Computed values

We ran ωB97M(2)//PBE0-D3(BJ) on the gas-phase reaction Li(allyl) → Li + allyl (remark: not checked against measurements) and found that its bond dissociation energy at 298 K (as an enthalpy) is 210.9 kJ/mol.
When the gas-phase reaction In(nacnac)3 → In(nacnac)2 + nacnac (nacnac: N,N'-dimethyl-2,4-pentanediiminato) is calculated with ωB97M(2)//PBE0-D3(BJ) (remark: not checked against measurements), the bond dissociation energy at 298 K (as an enthalpy) is 358.3 kJ/mol.
When the gas-phase reaction TeH(NMe2) → TeH + NMe2 is calculated with r²SCAN-D4//PBE0-D3(BJ) (remark: not checked against measurements; spin-orbit coupling is treated only roughly), the bond dissociation energy at 298 K (as an enthalpy) is 145.2 kJ/mol.
We ran CCSD(T)//PBE0-D3(BJ) on the gas-phase reaction WF2(OH)4 → WF2(OH)3 + OH (remark: not checked against measurements) and found that its bond dissociation energy at 298 K (as an enthalpy) is 352.4 kJ/mol.
We ran CCSD(T)//PBE0-D3(BJ) on the gas-phase reaction HfCl(OH)3 → HfCl(OH)2 + OH (remark: not checked against measurements) and found that its bond dissociation energy at 298 K (as an enthalpy) is 549.3 kJ/mol.
When the gas-phase reaction Ti(NMe2)(OiPr)3 → Ti(OiPr)3 + NMe2 is calculated with ωB97M(2)//PBE0-D3(BJ) (remark: not checked against measurements), the bond dissociation energy at 298 K (as an enthalpy) is 307.0 kJ/mol.
We ran r²SCAN-D4//PBE0-D3(BJ) on the gas-phase reaction MoCl2(NH2)3 → MoCl2(NH2)2 + NH2 (remark: not checked against measurements) and found that its bond dissociation energy at 298 K (as an enthalpy) is 269.8 kJ/mol.
We ran ωB97M-V//PBE0-D3(BJ) on the gas-phase reaction Al(mmp)3 → Al(mmp)2 + mmp (mmp: 1-methoxy-2-methyl-2-propoxo) (remark: not checked against measurements) and found that its bond dissociation energy at 298 K (as an enthalpy) is 538.1 kJ/mol, its Gibbs free energy of reaction at 298 K and 1 bar is 473 kJ/mol, its Gibbs free energy of reaction at 500 K and 1 bar is 427 kJ/mol and its Gibbs free energy of reaction at 700 K and 1 bar is 380 kJ/mol.
When the gas-phase reaction PMe2Ph → PMe2 + Ph is calculated with ωB97M-V//PBE0-D3(BJ) (remark: not checked against measurements), the bond dissociation energy at 298 K (as an enthalpy) is 356.4 kJ/mol, the Gibbs free energy of reaction at 298 K and 1 bar is 302 kJ/mol, the Gibbs free energy of reaction at 500 K and 1 bar is 265 kJ/mol and the Gibbs free energy of reaction at 700 K and 1 bar is 228 kJ/mol.
When the gas-phase reaction GaH3(OMe2) → GaH3 + Me2O is calculated with ωB97M-V//PBE0-D3(BJ) (remark: this method missed its lab check), the bond dissociation energy at 298 K (as an enthalpy) is 63.6 kJ/mol, the Gibbs free energy of reaction at 298 K and 1 bar is 25 kJ/mol, the Gibbs free energy of reaction at 500 K and 1 bar is -1 kJ/mol and the Gibbs free energy of reaction at 700 K and 1 bar is -27 kJ/mol.
We ran ωB97M-V//PBE0-D3(BJ) on the gas-phase reaction Ti(OMe)4 → Ti(OMe)3 + OMe (remark: not checked against measurements; unsure, as CCSD(T) disagrees) and found that its bond dissociation energy at 298 K (as an enthalpy) is 370.1 kJ/mol, its Gibbs free energy of reaction at 298 K and 1 bar is 310 kJ/mol, its Gibbs free energy of reaction at 500 K and 1 bar is 267 kJ/mol and its Gibbs free energy of reaction at 700 K and 1 bar is 224 kJ/mol.
When the gas-phase reaction NH2Br → NH2 + Br is calculated with ωB97M-V//PBE0-D3(BJ) in PySCF (remark: not checked against measurements), the bond dissociation energy at 298 K (as an enthalpy) is 211.3 kJ/mol.
When the gas-phase reaction HfCl4(C2H4) → HfCl4 + C2H4 is calculated with r²SCAN-D4//PBE0-D3(BJ) (remark: not checked against measurements), the bond dissociation energy at 298 K (as an enthalpy) is 15.3 kJ/mol.
We ran r²SCAN-D4//PBE0-D3(BJ) on the gas-phase reaction Mn(MeCp)(CO)3 → Mn(MeCp)(CO)2 + CO (remark: this method missed its lab check; a ground state's spin is unsure) and found that its bond dissociation energy at 298 K (as an enthalpy) is 240.0 kJ/mol.
When the gas-phase reaction CoCl2(SMe2) → CoCl2 + Me2S is calculated with ωB97M(2)//PBE0-D3(BJ) (remark: this method missed its lab check), the bond dissociation energy at 298 K (as an enthalpy) is 92.1 kJ/mol.
We ran ωB97M-V//PBE0-D3(BJ) on the gas-phase reaction SnF4(thf) → SnF4 + THF (thf: tetrahydrofuran) (remark: not checked against measurements) and found that its bond dissociation energy at 298 K (as an enthalpy) is 101.7 kJ/mol, its Gibbs free energy of reaction at 298 K and 1 bar is 56 kJ/mol, its Gibbs free energy of reaction at 500 K and 1 bar is 23 kJ/mol and its Gibbs free energy of reaction at 700 K and 1 bar is -9 kJ/mol.
When the gas-phase reaction HfCl3(NEtMe) → HfCl3 + NEtMe is calculated with r²SCAN-D4//PBE0-D3(BJ) (remark: not checked against measurements), the bond dissociation energy at 298 K (as an enthalpy) is 381.6 kJ/mol.
When the gas-phase reaction GeCl4(NHMe2) → GeCl4 + HNMe2 is calculated with CCSD(T)//PBE0-D3(BJ) (remark: not checked against measurements), the bond dissociation energy at 298 K (as an enthalpy) is 31.0 kJ/mol.
We ran CCSD(T)//PBE0-D3(BJ) on the gas-phase reaction BiH2(OSiMe3) → BiH2 + OSiMe3 (remark: not checked against measurements) and found that its bond dissociation energy at 298 K (as an enthalpy) is 302.0 kJ/mol.
When the gas-phase reaction La(OMe)3 → La(OMe)2 + OMe is calculated with ωB97M(2)//PBE0-D3(BJ) (remark: not checked against measurements), the bond dissociation energy at 298 K (as an enthalpy) is 440.1 kJ/mol.
We ran ωB97M-V//PBE0-D3(BJ) on the gas-phase reaction ZrCp2H2 → ZrCp2H + H (remark: not checked against measurements) and found that its bond dissociation energy at 298 K (as an enthalpy) is 288.2 kJ/mol, its Gibbs free energy of reaction at 298 K and 1 bar is 250 kJ/mol, its Gibbs free energy of reaction at 500 K and 1 bar is 223 kJ/mol and its Gibbs free energy of reaction at 700 K and 1 bar is 196 kJ/mol.
We ran ωB97M(2)//PBE0-D3(BJ) on the gas-phase reaction YCp2(NHtBu) → YCp2 + NHtBu (remark: not checked against measurements) and found that its bond dissociation energy at 298 K (as an enthalpy) is 386.5 kJ/mol.
We ran CCSD(T)//PBE0-D3(BJ) on the gas-phase reaction NbPhF4 → NbF4 + Ph (remark: not checked against measurements) and found that its bond dissociation energy at 298 K (as an enthalpy) is 282.2 kJ/mol.
When the gas-phase reaction InHI2 → InHI + I is calculated with PBE0-D3(BJ) (remark: not checked against measurements), the bond dissociation energy at 298 K (as an enthalpy) is 268.9 kJ/mol and the entropy change of the reaction at 298 K and 1 bar is 133 J/(mol K).